DFT results

When ordered ZnS0.5Te0.5 (#156) is calculated with Stillinger-Weber (force field), the B_0 is 95 GPa.

We ran MACE-MPA-0 (machine-learned potential) on ordered Sn0.25Si1.25Ge0.5C (#146) and found that its B_0 is 126 GPa.

When PbSe (#225) (lattice fixed to that of PbS) is calculated with optB88-vdW, the B_0 is 77 GPa. Experiment gives unstrained PbSe (Fm-3m) a bulk modulus of 54.1 GPa (298 K).

We ran MACE-MPA-0 (machine-learned potential) on Ba2NbSnO6 (#25) (remark: doubtful) and found that its B_0 is 108 GPa.

When L12 Pd3Pt is calculated with rev-vdW-DF2, the B_0 is 207 GPa.

When Hg3S2Te (P3m1) is calculated with Stillinger-Weber (force field), the B_0 is 56 GPa.

We ran PET-MAD-S 1.6+D3(BJ) (machine-learned potential) on Bi2Sb2Se3Te3 (Cm) and found that its B_0 is 33 GPa.

When Hf5NbC3N3 (#156) is calculated with MACE-MPA-0 (machine-learned potential), the B_0 is 269 GPa.